DFT results

When BaAs4O6Te [P6/mmm] is calculated with r2SCAN+rVV10, the ρ_calc is 5.46 g/cm³, the E_compound − E_competing phases is 5 meV/atom and the cohesive energy per atom is 4.38 eV atom⁻¹. When LiMgPO4 [Cmcm] is calculated with DFT (r2SCAN), the ρ_calc is 3.10 g/cm³, the E_compound − E_competing phases is 13 meV/atom and the cohesive energy per atom is 5.34 eV atom⁻¹. We ran r2SCAN+rVV10 on Ca2MgO2Cl2 [I4/mmm] and found that its ρ_calc is 3.08 g/cm³, its E_compound − E_competing phases is 74 meV/atom and its cohesive energy per atom is 5.03 eV atom⁻¹. We ran r2SCAN+rVV10 on LiVF6 [R-3] and found that its heat of formation is -3.07 eV atom⁻¹. We ran RPBE on the (001) surface of PrNiBC [P4/nmm] and found that its E_ad of C using RPBE is 1.58 eV, its E_ad of O using RPBE is -0.52 eV and its RPBE adsorption energy difference E_ads(C) − E_ads(O) is 2.10 eV. When TbIrSb [F-43m] is calculated with DFT (r2SCAN) (remark: 4f moments left out), the magnetic moment per atom is 0.00 μB/atom. When Cs3W2Mo4As6 [I4/mmm] is calculated with DFT (r2SCAN), the computed bandgap energy is 0.00 eV. When KCoO2 [P4/nmm] is calculated with r2SCAN+rVV10, the maximum magnetic moment on an individual atom is 2.58 Bohr magnetons and the μ_0M is 0.00 T. We ran r2SCAN+rVV10 on TaS2Br2 [P-1] and found that its mean atomic volume is 24.4 Å3/atom. We ran r2SCAN-D4 geometry with van der Waals radii on Mg(pyz)2(TiF6) and found that its PLD is 3.53 Å. We ran HSE06 with charge correction, and PBE+U band edges corrected to HSE06 on the (Sr, O) pair in the Ga32In4N36 host and found that its transition level referenced to the VBM is 0.5499 eV and its PL emission energy is 1.79 eV. We ran HSE06+D3 on alpha-In(IO3)3 and found that its heat of formation is -0.51 eV atom⁻¹.